Simulation summary

We ran PBEsol ΔSCF on r²SCAN+rVV10 geometries on a C atom (in C5H10O2; bonded to 4 C) of reacted tBuCOOH (turned into C6H13O2 (with CH3 from the slab, on Si)) on α-cristobalite SiO<sub>2</sub>(101) surface with 2.4 OSi(CH3)3 and 2.4 OH groups per nm² (coverage = 0.61/nm2) (remark: not checked against measurements; one of several forms of this termination; other products may be lower) and found that its core-level C 1s binding-energy shift (relative to C bonded to 4 C in gaseous tBuCOOH) is -1.12 eV. We ran r²SCAN on HSE06 geometries on F replacing O next to a Ge-site vacancy (F<sub>O</sub>–V<sub>Ge</sub>) in rutile germanium dioxide (P4<sub>2</sub>/mnm, No. 136) (charge -2, spin 1/2, about Cs symmetry, nucleus: F with 2 Ge at 1.90 to 1.91 Å, part of the defect, 3.97 Å from the atom with the most spin) and found that its N↑ − N↓ in the atom's Voronoi cell is 0.000 electrons.